gas-phase silylation reaction WOCl4 + SiHCl3 → WO(SiCl3)Cl3 + HCl by PW6B95-D3(BJ)//ωB97X-D3(BJ) (remark: not checked against measurements) → enthalpy of the singlet transition state relative to the separated reactants at 298 K 144.3 kJ/mol
gas-phase reaction In(NEt2)3 + H2O → In(NEt2)2(OH) + HNEt2 by r2SCAN-D4//PBE0-D3(BJ) (remark: not checked against measurements; the saddle lies below the separated products; the reactants first form a complex; the barrier from the reactants' complex may be much higher) → enthalpy of activation at 298 K (one step, relative to separated reactants) -63.7 kJ/mol
gas-phase reaction Ti(N(CH3)2)3Cp → Ti(CH3NCH2)(N(CH3)2)Cp + HN(CH3)2 by optB88-vdW//PBE0-D3(BJ) (remark: the same calculation in ωB97M-V missed its lab check on main-group barriers; the saddle lies below the separated products) → enthalpy barrier at 298 K for one step 111.0 kJ/mol
the gas-phase reaction WHF3 → WF2 + HF by PBE0-D3(BJ) (remark: not checked against measurements) → one-step enthalpic barrier at 298 K 274.8 kJ/mol, single-step entropy of the transition state relative to the reactants at 298 K and 1 bar 3 J/(mol K)